Simulation summary

bixbyite-phase In2O3(111) after hydroxylation, with 3.4 OH/nm² in bridging positions, In atom (in C2H6InO3; bonded to 2 C, and to 2 O of the surface) of the adsorbed product of the step O-InMe2* + O3 → O-InMe(CH2-OOOH)* (earlier: InMe3 binds at O-H and loses Me as CH4), coverage = 0.56/nm2 | HSE06 ΔSCF on r2SCAN+rVV10 geometries (remark: its lab check passed, but had no case like this; its calibration, in a metal, may not carry over; the product may have lower forms) | In 3d5/2 binding energy (referenced to the vacuum level of the adsorbate-free surface, calibrated to one measured line): 449.26 eV
hydroxylated wurtzite ZnO(0001) (5.6 bridging OH/nm²), In atom (in CH3In; bonded to C, and to 3 O of the surface) of the adsorbed product of the step O-H* + O-InMe2* → (O)2InMe* + CH4 (earlier: InMe3 binds at O-H and loses Me as CH4), coverage = 0.92/nm2 | r2SCAN ΔSCF on r2SCAN+rVV10 geometries (remark: its lab check passed, but had no case like this; the slab has an unscreened polarization field; the slab's own field lowers the top's lines by roughly 0.2 eV against the substrate's; its calibration, in a metal, may not carry over; the product may have lower forms) | In 3d5/2 binding energy (referenced to the vacuum level of the adsorbate-free surface, calibrated to one measured line): 447.65 eV